We ran DFT-LDA on Hf$_{2}$RuRh [Fm$\bar{3}$m] and found that its formation energy per atom is -0.78 eV/atom.

We ran DFT-LDA on Ga2Al3P2Bi3 [R3m] (remark: doubtful: it includes the strain energy of another functional's geometry) and found that its formation energy per atom is -0.05 eV/atom.

When Rb$_{2}$CaCdF$_{6}$ [Fm$\bar{3}$m] is calculated with r²SCAN, the formation energy per atom is -3.22 eV/atom.

We ran r²SCAN on Nb2IrCo3 [R-3m] and found that its formation energy per atom is -0.13 eV/atom.

When KLiHgS$_{2}$ [I$\bar{4}$m2] is calculated with PET-MAD-S 1.6 (machine-learned potential), the formation energy per atom is -1.02 eV/atom.

We ran SCAN on Ti$_{2}$S$_{4}$Br$_{3}$Cl [P1] (remark: doubtful: it includes the strain energy of another functional's geometry) and found that its formation energy per atom is -1.23 eV/atom.

We ran DFT-LDA on AgCuIn2Se2S2 [P1] and found that its formation energy per atom is -0.48 eV/atom.

When Cs$_{2}$KMoBr$_{3}$F$_{3}$ [Fmm2] is calculated with r²SCAN, the formation energy per atom is -2.26 eV/atom.

When Ge$_{4}$S$_{3}$Se [I4/mmm] is calculated with r²SCAN, the formation energy per atom is -0.14 eV/atom.

When Ga$_{4}$P$_{2}$AsSb [P3m1] is calculated with WC, the formation energy per atom is -0.25 eV/atom.

When TlBiF$_{4}$ [R$\bar{3}$m] is calculated with SevenNet-l3i5 (machine-learned potential), the formation energy per atom is -2.27 eV/atom.

We ran GGA-PBEsol on MgHg$_{2}$S$_{3}$ [Cmc2$_{1}$] and found that its formation energy per atom is -0.60 eV/atom.

When PtPdSi4 [P4/mmm] is calculated with PET-OMAD-S (machine-learned potential), the formation energy per atom is -0.39 eV/atom.

We ran r²SCAN on HfSn2S3Se3 [R3] (remark: doubtful: it includes the strain energy of another functional's geometry) and found that its formation energy per atom is -0.81 eV/atom.

We ran SCAN on IrGe$_{2}$ [Pnnm] (remark: doubtful: it includes the strain energy of another functional's geometry) and found that its formation energy per atom is -0.33 eV/atom.

We ran WC on Ba2PdH4 [I4/mmm] and found that its formation energy per atom is -0.53 eV/atom.

We ran HSE on CaAgF$_{4}$ [I4/mcm] and found that its formation energy per atom is -2.52 eV/atom.

We ran r2SCAN+rVV10 on HfZr2Se6 [P-31m] and found that its formation energy per atom is -1.57 eV/atom.

We ran HSE on Cs$_{3}$H$_{2}$F [Immm] and found that its formation energy per atom is -1.02 eV/atom.

When NaMoGa$_{2}$F$_{6}$ [Fm$\bar{3}$m] is calculated with r2SCAN+rVV10, the formation energy per atom is -2.24 eV/atom.

We ran r²SCAN on ScWN$_{3}$ [P2$_{1}$/m] and found that its formation energy per atom is -1.16 eV/atom.

We ran HSE on Lu$_{6}$As$_{2}$PSb$_{3}$ [C2/m] and found that its formation energy per atom is -1.44 eV/atom.

We ran DFT-LDA on Nb$_{2}$Mo$_{4}$IrGa [Pm] (remark: doubtful: it includes the strain energy of another functional's geometry) and found that its formation energy per atom is -0.20 eV/atom.

When MgTlAs [P4/nmm] is calculated with DFT-LDA, the formation energy per atom is -0.31 eV/atom.